First-principles data

PET-MAD-S 1.6 (machine-learned potential) run on Hg₃PClI₂ (Pm) finished: formation energy per atom = -0.42 eV per atom